Computed values

Task: estimate the r2SCAN+SOC result for BaSrRhGe [R3m].
Answer: density of states within about 0.2 eV of the Fermi energy 0.995 states/eV per atom

Q: What does SevenNet-0 (machine-learned potential) give for a neutral Na-on-In antisite (NaIn) in InCd2NaS4 [I-42m, No. 121] (32-atom host supercell, chemical potentials taken from the elemental phases)?
A: The E_form is 1.83 eV.